Sr6PdZn (P-31c), cobalt incorporated on the palladium sublattice (Co_Pd), 1 out of 4 | GGA-PBEsol | density of states within about 0.4 eV of the Fermi energy 0.933 states/eV per atom